CrFeB (space group No. 189); DFT (r2SCAN); magnetization M: 0.00 μB/atom
Tl2ZnFeF6 (space group No. 71); hybrid DFT (HSE06); theoretical smallest valence-to-conduction band separation at the same k-point: 3.20 eV; bandgap calculated with spin–orbit coupling (SOC): 3.04 eV
Mg3Pd4Sn (space group No. 139); DFT (r2SCAN); ħω_p: 6.81 eV; Fermi-surface rms average of vF: 8.94 ×10⁵ m/s; interconnect figure of merit ρλ: 9.72 ×10⁻¹⁶ Ω m²; ωp,min: 6.79 eV; maximum plasma frequency: 6.85 eV; ρ0λ along the best axis: 9.55 ×10⁻¹⁶ Ω m²
AcRuIrSi2 (space group No. 119); DFT (r2SCAN); formation enthalpy: -0.99 eV/atom
LaCu6Zn6 (space group No. 71); DFT (r2SCAN); worst-axis ρ0λ: 15.6 ×10⁻¹⁶ Ω m²
Mn3Ti3Te2O16 (space group Cm); r2SCAN+U; energy above the hull (EAH): 110 meV per atom; D_calc: 4.69 g/cm^3; formation energy with SOC: -2.133 eV/atom
Ni2VGa (space group No. 123); DFT (r2SCAN); bare intraband plasma frequency ħω_p: 4.42 eV; lowest unscreened intraband plasma energy over electric-field directions: 4.22 eV; lowest plasmon frequency: 14.60 eV; solar energy absorption of an opaque layer: 42 %; luminous transmittance of a 10 nm thick film: 20 %; bandwidth of hyperbolic dispersion: 0.00 eV
ScInTe3 (space group No. 36); r2SCAN+rVV10; stiffness coefficient c11: 63.3 GPa; stiffness coefficient c12: 13.5 GPa; stiffness coefficient c13: 19.8 GPa; stiffness coefficient c22: 34.1 GPa; stiffness coefficient c23: 9.1 GPa; stiffness coefficient c33: 74.3 GPa